First-principles data

2H-AlN, C on the N site complexed with Li on the Al site (C_N–Li_Al), charge 0, spin 1/2, about Cs symmetry, nucleus: Al with 3 N at 1.87 to 1.89 Å and 1 C at 2.21 Å, 2.21 Å from the atom with the most spin, mean of 2 alike by HSE06 (remark: this charge is never the stable one; the isotropic part lacks core polarization) → isotropic ²⁷Al hyperfine coupling a 23.4 MHz, axial ²⁷Al hyperfine coupling b (A∥ = a + 2b) 9.37 MHz
(OH + H)/Ge(100)-(2×1) (one pair per dimer, all OH on one side of the row), C atom (in C9H17N2Zr; bonded to H, 2 C and Zr; one of 5 alike) of the adsorbed product of the step O-H* + ZrCp(NMe2)3 → O-Zr(C5H5)(NMe2)2* + HNMe2, at a coverage of 0.78/nm² by r²SCAN ΔSCF on r²SCAN+rVV10 geometries (remark: not checked against measurements; the product may have lower forms) → core-level C 1s binding-energy shift (relative to C bonded to H, 2 C and Zr in gaseous ZrCp(NMe2)3) -0.47 eV, initial-state part of the C 1s shift (relative to C bonded to H, 2 C and Zr in gaseous ZrCp(NMe2)3) 0.47 eV, final-state (screening) part of the C 1s shift (relative to C bonded to H, 2 C and Zr in gaseous ZrCp(NMe2)3) -0.94 eV
MgZnO2 (space group 26, Pmc2₁) with an In concentration of 6.6×10²⁰ cm⁻³ on Mg sites (3.12% of them), neutral dopants arranged periodically in an ordered alloy, fixed undoped r2SCAN cell, without spin-orbit interaction by TASK on r²SCAN geometries (remark: not checked against measurements) → dopant scattering potential for electrons (rms matrix element times cell volume, between states 0.56 Å⁻¹ apart and 0.78 eV from the band edge) 340 eV Å³
amorphous oxide with a metal composition of In:Ga:Zn = 2:1:3, O atom (bonded to 1 In and 3 Zn; 3.16 Å from the defect) at interstitial H (charge +1; as a hydroxyl; nearest metals Zn at 2.3 Å, Zn at 2.5 Å, Zn at 2.5 Å, Zn at 2.6 Å and Ga at 2.8 Å) by r2SCAN (remark: not checked against measurements; a learned potential made the glass; without the cell's charged background, about 0.2 eV higher per unit of positive charge; with the core hole its sign may differ) → initial-state O 1s binding-energy shift (relative to its element's mean in the defect-free film) -0.01 eV, initial-state O 1s binding-energy shift (relative to the same atom without the defect) 0.06 eV
Mo(110), with half a layer of O in threefold hollows (2×1), P atom (in C4H10O3P; bonded to 3 O and C) of reacted BuPO3H2 (split into C4H10O3P (on Mo) and H (on O)), coverage 0.55 per nm² by RPBE ΔSCF on r²SCAN+rVV10 geometries (remark: its lab check passed, but had no case like this; other products may be lower) → core-level P 2p3/2 binding energy (from the Fermi level, calibrated to one measured line) 133.40 eV
surface step Al(C2H5)3F* + RuF4* → Al(C2H5)2F* + Ru(C2H5)F4* on the Al/Ru-terminated (110) face of RuAl by r²SCAN+rVV10//rev-vdW-DF2 (remark: the same calculation in rev-vdW-DF2 missed its lab check; a bond is so stretched that an adsorbate may be little more than its pieces; the energy of spin polarization is rev-vdW-DF2's; the barrier may be far too high, as the path may not begin at the reactant's lowest pose; the path's real top is probably higher; only an estimate, as no saddle converged; the slab's lower magnetic state isn't used; further bonds break past the saddle) → activation barrier from the separately adsorbed reactants 1.76 eV
Cu substituted at Al sites of the Al3Sc(111)/3C-SiC(111) coincidence interface, Si-terminated on the 3C-SiC side, solute coverage 1 atom per 1.16 nm², 4:13 coincidence cell, 13.9° rotation, SiC strained 4.1% and 4.1% by PBEsol (remark: the same calculation in r2SCAN missed its lab check; an idealized interface, with no sites tried inside the SiC; the conductor would break within itself first) → Rice-Wang change in the work of separation per solute atom (negative if embrittling) (solute on the Al3Sc fracture surface) 0.43 eV
bilayer of α-In2Se3-type In2S3, top layer fourfold side down and bottom layer fourfold side up, sliding from AcBbA BcCaB to AcBbA CaAbC stacking, with -2% biaxial strain applied, stacking notation starts at the bottom, capitals mark anions by rev-vdW-DF2 (remark: the same calculation in r2SCAN+rVV10 missed its lab check; a layer's own planes slip at some shifts, so it may keep its form only by symmetry) → width of a shear domain wall (Frenkel-Kontorova model) 3.71 nm
Mo(NH2)(PF3)* dissociation to Mo(NH2)* + PF3* on β-Mo2N(001) (Mo/N termination) by RPBE//rev-vdW-DF2 (remark: this method puts whole depositions too far uphill) → reaction energy (each species adsorbed separately) 0.51 eV
gas-phase dissociative electron attachment e⁻ + BPhCl2 → BCl2⁻ + Ph by CCSD(T)//ωB97X-D3(BJ) (remark: not checked against measurements) → thermochemical threshold energy at 0 K 3.69 eV
As dangling bond (backed by two Ga and one As) with added F near the interface of Al2O3 on As-terminated GaAs(001), 1.2 Å deep in GaAs, measured from interface 2, its As-terminated (001) bottom face adjoining Al2O3 by HSE06 (remark: one site in one model; the site was built around H, so may be tight; a lower structure may be missing; the passivant doesn't stay bonded at the defect; the defect moves or rebonds away from this site; not checked against measurements) → binding energy (positive if bound) relative to interstitial F 8.9 Å into the GaAs (Fermi level at the VBM of GaAs) 1.61 eV
a-InZnO (In:Zn = 1:5), O atom (of a hydroxyl; neighbours Zn at 1.99 Å (which has 4 O), Zn at 2.00 Å (4 O), Zn at 2.08 Å (4 O); H at 0.977 Å; 0.98 Å from the defect) at interstitial H (charge +1; as a hydroxyl; nearest metals Zn at 2.5 Å, Zn at 2.5 Å, Zn at 2.5 Å, Zn at 2.6 Å and Zn at 2.7 Å), 1 eV broadening applied, energy calibrant: measured ZnO peak by LAK with a full core hole on r²SCAN geometries (remark: such values missed their lab check; a learned potential made the glass) → onset of the O K-edge absorption (where the cross-section reaches 0.25 Mb) 533.80 eV, centroid of the O K-edge absorption (over 528 to 548 eV) 539.52 eV, peak energy of the O K-edge absorption (1st of 3 peaks) 536.9 eV, peak energy of the O K-edge absorption (2nd of 3 peaks) 539.1 eV, peak energy of the O K-edge absorption (3rd of 3 peaks) 544.1 eV
reactant complex of the gas-phase reaction Ru(cyclo[CHCHCHCHN])(EtCp) + SiF(OSiH3)3 → Ru(cyclo[CHCHCHCHN])F + Si(OSiH3)3(cyclo[C(CH2CH3)CHCHCHCH]), singlet; second reactant: a molecular model of a fluoride; surface modeled: silica by PBE0-D3(BJ)//ωB97X-D3(BJ) (remark: not checked against measurements) → enthalpy at 298 K relative to the separated reactants -35.7 kJ/mol
Pca2_1 HfO2 (111) slab in vacuum (6 cation layers), polar axis c, with 1 × (OH⁻ added on the positive face and H⁺ added on the negative face), doped with 1 La for Hf and 1 interstitial H per 45 Å² cell, dopants in the outermost cation layer at the polarization's positive face by one-shot HSE06 on r²SCAN+rVV10 orbitals and geometries (remark: the same calculation in r2SCAN+rVV10 missed its lab check; includes a lasting rearrangement of the host) → segregation energy from the film's middle (negative if favorable) -2.890 eV per La
uncoated NiAl(110) substrate, ordered monolayer of the carboxylic acid C7HF5O2 (R-COOH → RCOO* + ½ H2, R = pentafluorophenyl), surface density 3.46 molecules per nm², 2 in each cell by BEEF-vdW on rev-vdW-DF2 geometries (remark: this kind of calculation missed its lab check; such changes were mostly too negative) → change in work function on coating -0.19 eV
2×2 In adatom structure of clean InN(0001), reaction NH2N(CH3)2(g) → NH2* + N(CH3)2* (dissociative adsorption; NH2 goes to the In rest atom and N(CH3)2 to the In adatom) at an adatom and the nearest rest atom (bare In and bare In), 1.30 nm² supercell by RPBE//r²SCAN+rVV10 (remark: not checked against measurements; its electronic state is in doubt; the surface has already gained unpaired spins) → adsorption energy before reaction (negative if bound) -0.46 eV
La-doped polar orthorhombic HfO2 (Pca2₁) with La on 6.25% of cation sites and charge-compensating vacancies on 1.56% of O sites, (001) film with εxx = εyy = +1% in the film plane, one Hf30La2O63 SQS supercell, all polar units switched together via the tetragonal phase by r²SCAN+rVV10 (remark: the tetragonal structure is no minimum here, so the path may pass by others) → volume per cation site (at the transition state) 34.30 Å³, calculated band gap (at the transition state) 4.02 eV
a-InGaO (In:Ga = 2:1), Ga atom (bonded to 4 O; to 5 O without the defect; 2.07 Å from the defect) at an O vacancy holding one H (charge -1; as H on metal; the missing O was bonded to 3 In and 1 Ga; nearest metals In at 1.9 Å, Ga at 2.1 Å, In at 2.1 Å, In at 2.6 Å and In at 3.3 Å) by r2SCAN (remark: such values missed their lab check; a learned potential made the glass; the structure isn't a minimum in HSE06; it may ionize in a larger cell; metals trap two of the electrons, and in HSE06 such forms are almost never as stable as charge +1) → quadrupole coupling C_Q of ⁷¹Ga 19.7 MHz, field-gradient asymmetry η 0.49
decomposition of SiH2F* into SiH2* and F* over Ni/Si-terminated NiSi(010) (lattice constants ordered b < a < c) by harmonic transition-state theory on RPBE//rev-vdW-DF2 → log10 of the backward rate constant in s⁻¹ (300 °C, per site at unit coverages) 4.7
an intermediate of the gas-phase silylation Ir(hfac)(CO)2 + Si2H6 → Ir(SiH3)(CO)2 + SiH3OC(CF3)(CHC(CF3)(O)), singlet, whose only reacting bonds are the old Ir-O and the new Ir-Si; hfac: hexafluoroacetylacetonate by ωB97M-V//ωB97X-D3(BJ) (remark: not checked against measurements) → enthalpy at 298 K relative to the separated reactants -85.6 kJ/mol
Si2H6* dissociation to 2 SiH3* on the Si termination of TaSi2(10-12), precovered with 6.5 I per nm², supercell area of 1.53 nm² by harmonic transition-state theory on rev-vdW-DF2 (remark: this method missed its lab check on clean surfaces' barriers; the surface itself rearranges; the layer rearranges into a higher form than its reference, and a lower one may exist; an adsorbed state may be short-lived; the search may have missed a lower arrangement of the layer; no saddle, and the path may rise further) → log10 of the backward rate constant in s⁻¹ (300 °C, per site at unit coverages) 9.4
HfC (Fm-3m), vacancy-mediated migration of Ru, replacing carbon, with a carbon-site vacancy as its partner by RPBE on r²SCAN geometries (remark: not checked against measurements) → solute-vacancy binding energy (positive if they attract) 0.53 eV
Ir (Fm-3m), decohesion at a (111) layer of silicon atoms substituting for iridium, Si coverage 3.91 atoms nm⁻² or 1 per 4 primitive 1×1 cells, no net cell charge, cleavage through a 2.22 Å interlayer gap by r²SCAN+rVV10 on r²SCAN geometries (remark: the same calculation in r2SCAN missed its lab check) → change in the relaxed work of separation per Si atom (its segregation energy from the crystal to the new surface, negative if it embrittles) -0.72 eV, relative change in the relaxed work of separation (from the pure crystal's) -7.7 %
wurtzite GaN (P63mc), Pt on Ga's site, charge +1, spin 1, about Cs symmetry, nucleus: Pt with 4 N at 1.99 to 2.11 Å, part of the defect and with the most spin by HSE06 (remark: transition-metal guests' couplings missed their lab check; the ground state is unsure; much of the isotropic part may be the PAW potential's error; the orbital term is left out, and may be large) → isotropic ¹⁹⁵Pt hyperfine coupling a -994 MHz